- the reaction NH3* → NH2* + H* on Rh(111) precovered with 1.3 hfac per nm², 1.57 nm² cell, hfac: hexafluoroacetylacetonate: harmonic transition-state theory on r2SCAN+rVV10//rev-vdW-DF2 (remark: the same calculation in rev-vdW-DF2 missed its lab check on clean surfaces' barriers; the slab's lower magnetic state isn't used) log10 of the forward rate coefficient in s⁻¹ at 200 °C -4.1, log10 of the forward rate coefficient in s⁻¹ at 300 °C -1.1, log10 of the forward rate coefficient in s⁻¹ at 400 °C 1.0, log10(k_rev/s⁻¹) at 300 °C, per site at unit coverages 1.3